Simulation summary

* orthorhombic LaLuO₃: a photodiode's simulation (drift-diffusion, with HSE06's gap and AMSET on r2SCAN's bands) bandwidth (BW) as a photodiode 0.34 GHz, η × f_3dB 0.34 GHz, photocurrent density at saturation 122.4 A/cm², quantum efficiency at a wavelength of 193 nm 100 %